DFT results

| formula | space group | system | functional | remark | result |
|---|---|---|---|---|---|
| W | Im-3m, No. 229 | [001]-oriented step edge on the (110) face, not reconstructed, height of one monolayer | PBEsol | the same calculation in r2SCAN+rVV10 missed its lab check | step energy per unit length normalized to that of the step along [1-11] 1.42; E_step per unit length (extrapolated to L → ∞ from terrace widths L = 4.5–13.4 Å) 300.9 meV/Å |
| Mo | Im-3m | step along [0-11] (that of faces tilted towards (100)) on the (211) surface, unreconstructed, one layer high | r²SCAN+rVV10 on rescaled PBEsol geometries | this method missed its lab check; not converged with the slab's thickness or the k-mesh; depends on the convention for the terraces' area, here their perpendicular projection | step energy per unit length normalized to that of the step along [-111] 1.45 |